First-principles data

| crystal | space group | functional | average Bader charge of V [e] | average Bader charge of Pd [e] | average Bader charge of Al [e] |
|---|---|---|---|---|---|
| intermetallic VPd9Al2 | P4/mmm | r2SCAN | 1.31 | -0.53 | 1.71 |